DFT results

Formula; Case; Method; Remark; O 1s BE (vs. E_vac of the adsorbate-free surface, one-point calibration to experiment) [eV]; ΔBE(O 1s) vs. the substrate peak [eV]; ΔBE_final(O 1s) vs. substrate peak [eV]
fluorinated monoclinic HfO2(001), with 7.6 bridging F per nm²; O atom (bonded to Ru, and to Hf of the surface) of intact adsorbed RuO4, coverage 0.95 per nm²; r2SCAN ΔSCF on r2SCAN+rVV10 geometries; "its lab check passed, but had no case like this; one of several forms of this termination; the surface is metastable, as it has a lower form; less sure, as electrons probably drifted into a level that the hole pulls down"; 538.30; 1.86; -0.47